DFT results

Formula  System  Functional  Remark  Result
α-cristobalite SiO2(101) with 4.9 single silanols per nm²  reaction O-Fe(iPr-amd)* + H2 → O-FeH* + HiPr-amd (co-reactant's ligand exchange; following O-H* + Fe(iPr-amd)2 → O-Fe(iPr-amd)* + HiPr-amd; the grafted Fe is bonded to one O and one OH of the surface; iPr-amd = N,N'-diisopropylacetamidinato), 1.63 nm² cell  RPBE//r2SCAN+rVV10  not checked against measurements  E<sub>ads</sub> of the unreacted molecule (negative = bound) 0.04 eV; reaction energy ΔE, separated reactants → separated products 0.42 eV; E(adsorbed products) − E(separated reactants), before desorption -0.15 eV; desorption energy of the gaseous product 0.57 eV
H/Si(111) at a coverage of one H on every top-layer Si atom  etch step (*Si)SiBr3 + HF(g) → *SiH + SiBr3F(g) (HF breaking the last Si-Si back bond), A<sub>cell</sub> = 1.15 nm²  r2SCAN+rVV10  not checked against measurements  adsorption energy ΔE<sub>ads</sub> of the unreacted species (more negative = more strongly bound) -0.24 eV; overall reaction energy (isolated reactants to isolated products) -0.95 eV
clean Ge(111)-2×2 adatom surface  reaction SiCl4(g) → SiCl3* + Cl* (dissociative adsorption; SiCl3 goes to the Ge rest atom and Cl to the Ge adatom) at an adatom and the nearest rest atom (bare Ge and bare Ge), in-plane supercell area 1.66 nm²  RPBE//r2SCAN+rVV10  not checked against measurements  E<sub>ads</sub> of the unreacted molecule (negative = bound) 0.25 eV; energy of the product relative to the separated reactants -0.30 eV
β-Si<sub>3</sub>N<sub>4</sub>(0001) surface with 6.0 NH<sub>2</sub> groups and 6.0 NH groups per nm²  etch step (*N)2(*NH)Si(OCH3) + HF(g) → (*N)2(*NH)SiF + CH3OH(g) (HF replacing OCH3), A<sub>cell</sub> = 1.50 nm²  HSE06-D3(BJ)//r2SCAN+rVV10  not checked against measurements  adsorption energy ΔE<sub>ads</sub> of the unreacted species (more negative = more strongly bound) -0.76 eV